Calculations on a complex of a F-for-O substitution and a La-for-Zr substitution in zircon-type ZrSiO4 (charge 0, atom: Si with 3 O at 1.59 Å and 1 F at 1.65 Å, 1.7 Å from the defect) with r2SCAN ΔSCF (remark: such values missed their lab check; the frozen core may make Si's shifts 10 to 20% too large) yield a Si 2p BE shift vs. pristine crystal of 0.94 eV, an initial-state component of the silicon 2p XPS chemical shift, referenced to the defect-free host of 0.80 eV and a final-state relaxation contribution to the Si 2p BE shift from the perfect-lattice value of 0.14 eV.
Calculations on gaseous SbCl2(NHtBu) (name: (tert-butylamido)dichloroantimony) with PBE0-D3(BJ)//ωB97X-D3(BJ) (remark: not checked against measurements; the ion is at best metastable) yield an IP_ad of 8.22 eV.
With r2SCAN+rVV10//rev-vdW-DF2, we obtain for Hf(CpH)(NH2)Cl adsorbed on Hf/N-terminated HfN(100) (remark: the same calculation in rev-vdW-DF2 missed its lab check) a formation energy E_f with respect to solid hafnium and gaseous CH4, HCl, NH3 and H2 of 0.42 eV.
With rev-vdW-DF2, we obtain for Cl loss from CoCl2* to give CoCl* and Cl* on the Si-terminated (111) facet of CoSi2 already carrying 16.1 Si adatoms per nm² (A = 1.12 nm²) (remark: this method missed its lab check on clean surfaces' barriers) a reverse activation barrier from the separately adsorbed products of 0.97 eV, an E_TS − E(gas-phase reactant) of -2.66 eV and a change in apparent activation energy relative to the clean surface, both measured from the gas phase of 0.66 eV.
With DFT (r2SCAN), we obtain for Zn at the Σ11 (113)[1-10] symmetric tilt grain boundary in bcc Mo (substituting on the most compressed Mo site, one solute atom per 0.99 nm²) (remark: this method missed its lab check) a segregation energy from substitutional solution in bulk molybdenum (negative when the solute is bound) of -0.72 eV.
With r2SCAN ΔSCF on r2SCAN+rVV10 geometries, we obtain for an O atom (in C2H5O; bonded to C, and to Si of the surface) of reacted Si(OEt)4 (split into C6H15FO3Si (with F from the slab, with no bond to the surface) and C2H5O (on Si)) on F-covered Si(100)-p(2×1) with all dimers doubly occupied (one F per dimer Si) (adsorbate coverage of 0.85 per nm²) (remark: its lab check passed, but had no case like this; other products may be lower) an O 1s binding energy (referenced to the vacuum level of the adsorbate-free surface, calibrated to one measured line) of 537.30 eV.
Calculations on one adsorbed Ge atom on an Al(111) substrate with transition-state theory on r2SCAN+rVV10 (remark: this method missed its lab check on barriers; the prefactor is assumed, and may be tenfold off; only a scale, as the barrier is under 3 kT) yield a single-path hopping rate in the most favourable direction at 25 °C of 8.2e+11 s⁻¹, a single-path hopping rate in the most favourable direction at 100 °C of 1.5e+12 s⁻¹, a single-path hopping rate in the most favourable direction at 250 °C of 3.4e+12 s⁻¹ and a single-path hopping rate in the most favourable direction at 400 °C of 5.7e+12 s⁻¹.
With rev-vdW-DF2, we obtain for the band of the Ga-O stretch of O bonded to Ga and Si (mixed with the antisymmetric Si-Cl stretch of Cl bonded to Si; one mode per cell) at the reacting site before the step O-Si(SiCl3)Cl2* + H2O → O-Si(SiCl3)Cl(OH)* + HCl (earlier: Si2Cl6 binds at O-H and loses Cl as HCl; SiCl3 = trichlorosilyl) on amorphous InGaZnO4 with 6.9 OH/nm² (simulation cell of 1.2 nm²) (remark: not checked against measurements; one small patch, and a learned potential made the glass) an integrated IR absorption intensity per cell, polarised along the surface normal of 28 km/mol.